LDA predicts that hexagonal W$_{2}$TaN$_{3}$ in P$\bar{6}$m2 has a formation enthalpy of -0.85 eV per atom.
PET-OMat-S (machine-learned potential) predicts that cubic TlAgHfMg in F$\bar{4}$3m has a formation enthalpy of 0.05 eV per atom.